We ran harmonic transition-state theory on r²SCAN+rVV10//rev-vdW-DF2 on Mo(NH2)Br4_ads + H_ads → Mo(NH2)Br3_ads + HBr_ads on Mo2N(001) (β phase, Mo/N-terminated) (remark: the same calculation in rev-vdW-DF2 missed its lab check on barriers; may include the slab's own magnetism; the path's real top is probably higher; only an estimate, as no saddle converged) and found that its log10 of the forward rate coefficient in s⁻¹ per surface site at 200 °C, for unit coverages of the reactants is -14.1, its log10 of the forward rate coefficient in s⁻¹ per surface site at 300 °C, for unit coverages of the reactants is -9.1, its log10 of the forward rate coefficient in s⁻¹ per surface site at 400 °C, for unit coverages of the reactants is -5.7 and its 300 °C reverse rate constant per site at unit coverages, log10(k/s⁻¹) is 1.9.
We ran r²SCAN with semicore states on an In atom (bonded to 6 O at 2.05 to 2.28 Å) in a-InZnO (In:Zn = 2:1) (defect-free, quenched sample 6) (remark: such values missed their lab check, which had only other elements; a learned potential made the glass) and found that its ¹¹⁵In quadrupole coupling C_Q (eQV_zz/h) is -248 MHz.
When an O atom (bonded to 3 In; 2.72 Å from the defect) at interstitial H (charge -1; as H on metal; nearest metals Zn at 1.7 Å, Zn at 1.8 Å, Zn at 2.8 Å, Zn at 3.0 Å and In at 3.0 Å) in amorphous In-Ga-Zn oxide (In:Ga:Zn = 1:1:2) is calculated with LAK on r²SCAN geometries (remark: such values missed their lab check; a learned potential made the glass; usually not the lowest form at this charge), the ¹⁷O quadrupolar coupling constant C_Q is 4.62 MHz.
We ran r²SCAN+rVV10 on HNEt2 adsorbed on Ir(111), with a quarter layer of O in fcc hollows (2×2) (coverage 0.98 per nm², intact) and found that its net charge of the adsorbed species by Bader partitioning is 0.27 e and its ΔWF on adsorption is -1.29 eV.
When W on In's site in InAlP2 (P-4m2) is calculated with DD-RSH-CAM (remark: spin-orbit coupling matters here, and is left out; less sure for a partly filled d or f shell), the (+1/0) thermodynamic transition level above the valence band edge is 1.38 eV, the (+1/0) thermodynamic transition level below the conduction band edge is 1.00 eV, the (0/-1) thermodynamic transition level above the valence band edge is 2.04 eV and the (0/-1) thermodynamic transition level below the conduction band edge is 0.33 eV.
We ran HSE on the W-C pair (W_Hf–C_O) in ordered Hf0.5Zr0.5O2 (Pc) (polar orthorhombic phase, Hf and Zr in alternate (001) planes, charge +1, spin 1/2, on the O site with 2 Hf and 1 Zr at a mean 2.11 Å, about C1 symmetry, nucleus: Zr with 6 O at 2.03 to 2.26 Å and 1 C at 2.36 Å, 2.36 Å from the atom with the most spin) (remark: not checked against measurements; this charge is never the stable one) and found that its ⁹¹Zr quadrupole coupling constant CQ is -28.6 MHz and its EFG asymmetry parameter η is 0.30.
When Zn-site Ni (Ni_Zn) in inverse spinel O4SnZn2 (P4_122) (on the 4a site with 6 O neighbours at a mean 2.13 Å) is calculated with DD-RSH-CAM (remark: less sure for a partly filled d or f shell; the host's gap may be too wide; this method missed its lab check), the (+2/+1) thermodynamic transition level above the valence band edge is 0.58 eV, the (+2/+1) thermodynamic transition level below the conduction band edge is 4.20 eV, the (+1/0) thermodynamic transition level above the valence band edge is 1.58 eV and the (+1/0) thermodynamic transition level below the conduction band edge is 3.20 eV.
When the Zn-N pair (Zn_Sn–N_O) in tetragonal rutile O2Sn (charge -2, spin 1/2, about C2v symmetry, nucleus: Sn with 5 O at 2.07 to 2.10 Å and 1 N at 2.08 Å, 2.08 Å from the atom with the most spin, mean of 2 alike) is calculated with r²SCAN on HSE06 geometries, the local spin population from Voronoi analysis is -0.005 electrons.
We ran r²SCAN on an extra Sn atom in amorphous Ru80P20 (relaxed from the largest voids, mean over sites) (remark: a learned potential made the glass) and found that its QTAIM charge of Sn at the saddle point of the hop with the smallest migration barrier is 0.66 e, its volume assigned to tin by Bader partitioning at the transition state of the lowest-activation-energy hop is 15.8 Å³, its Sn magnetic moment at the saddle point of the easiest hop is 0 μ_B and its distance from Sn to its nearest atom at the easiest hop's saddle is 2.55 Å.
When the reaction PH2C(CH3)3(g) → PHC(CH3)3* + H* (dissociative adsorption; PHC(CH3)3 goes to the In atom and H to the P atom) at two bonded surface atoms (bare In and bare P) on (2×2) reconstruction of clean InP(111)A (1.80 nm² cell) is calculated with r²SCAN+rVV10, the zero-point vibrational energy (ZPVE) correction to the barrier height, measured from the adsorbed state is -0.12 eV, the ZPE correction to the apparent activation barrier, measured from the separated reactants is -0.10 eV, the ZPE(adsorbed state before reaction) − ZPE(separated reactants) is 0.02 eV and the ZPE correction to the reaction energy, separated reactants → product is -0.01 eV.
When the reaction CpH* → (Cp)* + H* on Al-terminated Ni2Al3(10-11) is calculated with harmonic transition-state theory on rev-vdW-DF2 (remark: this method missed its lab check on barriers), the log10 kf(200 °C) in s⁻¹ is 6.7, the log10 kf(300 °C) in s⁻¹ is 7.9, the log10 kf(400 °C) in s⁻¹ is 8.8, the 300 °C reverse rate constant per site at unit coverages, log10(k/s⁻¹) is 5.2 and the log10 of the reactive uptake coefficient per gas-surface collision at T = 300 °C is 0.0.
We ran r²SCAN+rVV10 on a short-circuited TiN(111)/Hf0.5Zr0.5O2(001)/TiN(111) capacitor with a polar Pca2_1 film and N-terminated electrodes (8 cation planes thick, ordered alloy, rock-salt TiN strained to fit the film, abrupt single-domain model, polarization counted from cubic fluorite, with 1/2 O added for each outermost cation at its top interface, at the top electrode) (remark: this method missed its lab check; an electrode reconstructed; includes any change in the interface's bonding) and found that its change in electron barrier height on polarisation reversal (pointing away from the electrode minus towards it) is 0.52 eV and its effective screening length of the electrodes is 0.036 Å.
We ran RPBE + harmonic transition-state theory on rescaled rev-vdW-DF2 geometries and vibrations on inward diffusive transport of H at the mixed Si–Ti termination of Ti5Si3(0001) (2.1 H atoms/nm², from its most stable site up to 2.15 Å deep to that 2.15 to 4.3 Å deep, no tunneling) (remark: not checked against measurements) and found that its log₁₀ rate constant (s⁻¹) at 200 °C is 8.8, its log₁₀ rate constant (s⁻¹) at 300 °C is 9.5 and its log₁₀ rate constant (s⁻¹) at 400 °C is 10.0.
When a 5-atom palladium cluster supported on monolayer PtSe2 in the 1T phase (lowest form found, unreacted with the surface) is calculated with r²SCAN+rVV10 (remark: this method missed its lab check; rests on an intact structure that is metastable against reacting with the surface), the binding energy per atom relative to isolated adatoms (positive = bound) is 0.35 eV, the energy required to detach a single atom from the cluster onto the bare surface as an isolated adatom is 0.51 eV, the average energy per atom needed to remove all atoms of the cluster from the surface to vacuum as free atoms is 3.07 eV and the ΔE of fission into supported clusters of size 3 and 2 is 0.80 eV.
We ran HISS on Cl-doped amorphous In-Zn-O (one Cl_O, In:Zn = 1:1) (remark: a learned potential made the glass; not checked against measurements; the sites that gave a value needn't be typical; some of the neutral vacancies are shallow in r2SCAN, and may ionise in a larger cell) and found that its standard deviation over sites of the Fermi level, counted upwards from the conduction band minimum, at which the ion takes two electrons and parts into a neutral O vacancy and a distant ion (charge +1) is 0.27 eV.
We ran binary-encounter-Bethe (BEB) theory on Hartree-Fock orbitals with an ωB97M-V threshold on gaseous Si(OMe)3(OPh) (name: trimethoxy(phenoxy)silane) (remark: this method missed its lab check) and found that its peak electron-impact total ionization cross section (TICS) is 27.9 Å².
We ran r²SCAN+rVV10 on a gain peak (mostly the antisymmetric N-C stretch of CH3 bonded to N) in the infrared difference spectrum (after less before, reacting groups only, field normal to the surface, 20 cm-1 line width) of the step O-H* + Hf(NMe2)4 → O-Hf(NMe2)3* + HNMe2 on Si0.5Ge0.5(100) in which the dimer Si carries OH and the dimer Ge carries H, alternating sides along the row (1.2 nm² cell) (remark: one random arrangement of the alloy; the product may have lower forms) and found that its harmonic vibrational wavenumber ν̃ is 1182 cm⁻¹.
When Cd diffusion via vacancies in Si2Ti (Cmcm) (on Si's site, paired with a vacancy of Si, axes a < c < b, rich limits set by the pure elements or spontaneous vacancies, ignoring other compounds) is calculated with optB86b-vdW on r²SCAN geometries (remark: the same calculation in r2SCAN missed its lab check; diffusion in real samples may be far faster), the activation energy of diffusion with equilibrium vacancies, Ti-rich is 0.65 eV and the activation energy of diffusion with equilibrium vacancies, Si-rich is 1.49 eV.
When Ir interstitial in a-Hf2Si2O5N2 (charge +1, Fermi level at mid-gap, mean over cells' lowest sites) is calculated with PBEsol on r²SCAN geometries (remark: not checked against measurements; a learned potential made the glass), the insertion energy relative to bulk Ir is 2.88 eV and the solution energy relative to a free iridium atom is -5.49 eV.
We ran HSE06 on r²SCAN geometries on an O atom (bonded to 2 In and 1 Ga; 3.10 Å from the defect) at an O vacancy (charge 0; the missing O was bonded to 3 In and 1 Ga; nearest metals Ga at 1.5 Å, In at 2.0 Å, In at 2.4 Å, In at 2.5 Å and Ga at 3.5 Å) in amorphous In-Ga oxide (In:Ga = 1:1) (remark: such values missed their lab check; a learned potential made the glass) and found that its ¹⁷O quadrupolar coupling constant C_Q is 4.84 MHz.
We ran LAK on r²SCAN geometries on an H on metal at an O vacancy holding two H (charge +2) in amorphous In2O3 (a-In2O3) (remark: such values missed their lab check, which had only other elements; a learned potential made the glass) and found that its absolute ²H quadrupole coupling constant C_Q, averaged over 7 sites is 0.044 MHz, its ²H quadrupole coupling e²qQ/h (C_Q), smallest magnitude among 7 sites is 0.032 MHz, its ²H quadrupole coupling e²qQ/h (C_Q), largest magnitude among 7 sites is 0.055 MHz and its ²H C_Q magnitude std. dev. (1σ, 7 sites) is 0.009 MHz.
When an O atom (neighbours Ga at 1.88 Å (which has 4 O), Ga at 1.90 Å (4 O), Ga at 1.91 Å (4 O); 2.08 Å from the defect) at an O vacancy (charge +2; the missing O was bonded to 3 Ga; nearest metals Ga at 2.0 Å, Ga at 2.1 Å, Ga at 2.2 Å, In at 3.2 Å and Ga at 3.7 Å) in a-InGaO (In:Ga = 1:2) (1 eV broadening, energy scale calibrated to ZnO's measured peak) is calculated with r²SCAN with a full core hole (remark: not checked against measurements; a learned potential made the glass; includes a lasting rearrangement of the glass), the peak absorption cross section at the oxygen K edge (1st peak out of 3) is 1.24 Mb, the maximum cross-section σ_max of O K-edge absorption peak 2 of 3 is 1.09 Mb and the O K-edge XANES peak cross-section (peak 3 of 3) is 0.44 Mb.
We ran HSE06 on r²SCAN geometries on α-phase Ga2O3 (space group R-3c) with 6.25% of the Ga atoms replaced by Ge (2.6×10²¹ cm⁻³) (periodic array of neutral dopants, at the undoped r2SCAN lattice, no spin-orbit coupling) (remark: this method missed its lab check) and found that its electron effective mass from the plasma frequency (undoped host, rigid bands, same n) is 0.513 m0 and its unscreened plasma energy Ep for an equal density of conduction electrons in the frozen band structure of the undoped crystal is 2.64 eV.
When the reaction O-H* + O-TaCl4* → (O)2TaCl3* + HCl (later ligand exchange; following O-H* + TaCl5 → O-TaCl4* + HCl; the grafted Ta is bonded to one O and two OH of the surface) on hydroxylated α-Al2O3(0001) with 15.3 bridging OH/nm² (1.37 nm² cell) is calculated with transition-state theory on RPBE//r²SCAN+rVV10 (remark: r2SCAN+rVV10 missed its lab check on barriers; a higher saddle may lie on the way), the common logarithm of the reaction rate constant over the barrier (s⁻¹) at T = 100 °C is 8.4, the common logarithm of the reaction rate constant over the barrier (s⁻¹) at T = 200 °C is 9.3, the common logarithm of the reaction rate constant over the barrier (s⁻¹) at T = 300 °C is 10.0 and the common logarithm of the reaction rate constant over the barrier (s⁻¹) at T = 400 °C is 10.4.